First-principles data

At the DFT-r2SCAN level, HfZrRh (P4/mmm) shows an interband ε2 (0.5 eV) of 75, an interband ε2 (0.75 eV) of 47, an interband ε2 (1 eV) of 29, an interband ε2 (1.25 eV) of 23, an interband ε2 (1.5 eV) of 24 and an interband ε2 (2 eV) of 26.
According to DFT-r2SCAN, La2Au2Zn3 (C2/m) has an interband ε2 (0.5 eV) of 85, an interband ε2 (0.75 eV) of 63, an interband ε2 (1 eV) of 50, an interband ε2 (1.25 eV) of 36, an interband ε2 (1.5 eV) of 25 and an interband ε2 (2 eV) of 14.